Hg₆AsP₃Cl₄ [P1] was studied in r²SCAN+D3(BJ), where its CBM effective mass equals 0.50 mₑ.